First-principles data

Crystal; Symmetry; Case; Method; Remark; Result
BaBiSbZn; C2/m, #12; -; GGA-PBEsol; -; mean density of states in a window of roughly ±0.4 eV centred on E_F 0.236 states/eV per atom
CaS8SrY4; R3m, #160; neutral S interstitial (S_{i}), 28-atom supercell, referenced to the pure elements; GGA-PBEsol; -; energy of formation 0.2 eV
MgZn2HgSe2Te2; Pm; -; HSE06 hybrid DFT; -; E_form -0.7 eV/atom
SrScAs; P4/nmm; (100) surface, 14.9 Å film; GGA-PBEsol; -; work function 3.2 eV
rutile IrO2; -; Pb on the Ir site (Pb_{Ir}), sublattice concentration 1/8; DFT-LDA; -; mean density of states in a window of roughly ±0.4 eV centred on E_F 0.466 states/eV per atom
Cu2GeTe3; Cm; Sn substituting for Ge, 1 in 5; r2SCAN meta-GGA; -; "lattice parameter along the a axis 7.347 Å; unit-cell parameter b 12.72 Å; unit-cell edge length c 4.303 Å; average distance from the dopant site to its 4 nearest neighbors 2.810 Å; change in average atomic volume 1.386 %"
Pt2S2Se4Ti; P-3m1, #164; Cl on the Se site (Cl_{Se}) (site 1 of 2), sublattice concentration 1/16; GFN1-xTB (tight binding); doubtful: it relaxed to a cell whose proportions differ from the given one's by over 8%; mean density of states in a window of roughly ±0.4 eV centred on E_F 1.043 states/eV per atom
Ga3N2P; Imm2; (100) surface, 5.1 Å film; GGA-PBEsol; -; surface energy per unit area 1.2 J m⁻²
CaCuF5; C2/c, #15; Sc on the Ca site (Sc_{Ca}), sublattice concentration 1/4; r2SCAN+D3(BJ)-ATM; "not the ground state; doubtful: it includes the strain energy of another functional's geometry"; substitutional energy -3.4 eV
LaMg4Zn; Pmma, #51; -; HSE06 hybrid DFT; -; mean density of states in a window of roughly ±0.4 eV centred on E_F 0.437 states/eV per atom
Sc3ZnAl3Si2; P-62m; -; MACE-MPA-0 (machine-learned potential); -; lowest ω_opt(Γ) (< 0 if imaginary) 131.6 cm-1
HfS3Se3TiZr; Cm, #8; -; HSE06+D3; -; "average distance from Zr to its 6 nearest neighbors 2.607 Å; average distance from Ti to its 6 nearest neighbors 2.501 Å"
Cl3RbSr; Pnma, #62; (001) surface, 11.4 Å slab; r2SCAN meta-GGA; -; ionization energy 7.1 eV
Cd2HgTe3; Imm2, #44; (010) surface, 20.7 Å slab; GGA-PBEsol; -; surface energy per unit area 0.3 J m⁻²
Nb6WRh; I4/mmm; (100) surface, 6.8 Å film; HSE06 hybrid DFT; -; calculated band gap 0.0 eV
As2W; Cmc2_1, #36; (010) surface, 5.9 Å slab; MS-B86bl; doubtful: it includes the strain energy of another functional's geometry; surface energy per unit area 0.9 J m⁻²
O6Ti3V; R3, #146; -; HSE06 hybrid DFT; doubtful: it includes the strain energy of another functional's geometry; E_form -3.1 eV/atom
MgHgSi2P4; I-4; -; r2SCAN meta-GGA; -; "lattice parameter along the a axis 5.674 Å; unit-cell edge length c 10.43 Å; calculated density 4.005 g/cc; average distance from each atom to its closest neighbor 2.328 Å; average distance from Si to its 4 nearest neighbors 2.255 Å"
GaIn2Mg6; P-62m, #189; neutral C interstitial (C_{i}), periodic cell with 27 atoms; vdW-DF-cx; doubtful; mean density of states in a window of roughly ±0.4 eV centred on E_F 0.351 states/eV per atom
Al6As5Ga4P2Sb3; C2, #5; -; r2SCAN meta-GGA; doubtful; electron effective mass m* 0.15 m₀
P6Pt4Sr; C2/c, #15; La on the Sr site (La_{Sr}), sublattice concentration 1/4; GGA-PBEsol; -; "calculated maximum gap around the Fermi energy 0.305 eV; calculated gap between the highest occupied and lowest unoccupied levels 0.000 eV"
Co6Cu5Ru3; P3m1, #156; Rh on the Co site (Rh_{Co}) (site 5 of 6), doped with 5.56% rhodium; GGA-PBEsol; doubtful: differences from other cells or methods may come from unequal k-meshes, smearings or other settings; net spin magnetic moment per cell 18.36 Bohr magnetons
Cl6InLi2Rb; R-3, #148; -; GGA-PBEsol; -; lowest ω_opt(Γ) (< 0 if imaginary) 46.86 cm-1
Ge2Si; P-3m1; (10-10) surface, 10.3 Å film, hydrogen-capped; GGA-PBEsol; -; calculated band gap 1.0 eV
Al4Se3S2; C2/m; -; GGA-PBEsol; -; E_form -0.8 eV/atom
CaMgSc2Zn4; R-3m; neutral Sc-on-Zn antisite (next to 3 Ca, 1 Mg, 4 Sc and 6 Zn), 32-atom cell, from the pure elements; GGA-PBEsol; -; energy of formation 1.4 eV
HfRh3B; Pm-3m; neutral Hf vacancy, 35-atom cell; DFT-LDA; doubtful; net spin magnetic moment per cell 0.000 Bohr magnetons
MnO4U; Imma, #74; Cu on the Mn site (Cu_{Mn}), sublattice concentration 1/4; M06-SX; doubtful; "calculated maximum gap around the Fermi energy 0.690 eV; calculated gap between the highest occupied and lowest unoccupied levels 0.690 eV; net spin magnetic moment per cell 14 Bohr magnetons; maximum local spin moment 4.472 Bohr magnetons"
Pt5SSe4Te5; P3m1, #156; neutral vacancy on the Se sublattice (V_{Se}) (site 2 of 4), 45-atom supercell, referenced to the pure elements; rVV10; -; energy of formation 1.3 eV
CuIrRu; -; slab model of the (101) surface, ~10 Å thick; vdW-DF-C09; -; mean density of states in a window of roughly ±0.2 eV centred on E_F 0.984 states/eV per atom
Zr3SiO; Cmcm; (100) surface, 5.2 Å film; GGA-PBEsol; -; work function 3.3 eV
Ba3Hf2O9Zr; P-3m1, #164; neutral vacancy on the O sublattice (V_{O}) (next to 1 Hf and 1 Zr), 45-atom supercell, referenced to the pure elements; GGA-PBEsol; -; energy of formation 6.7 eV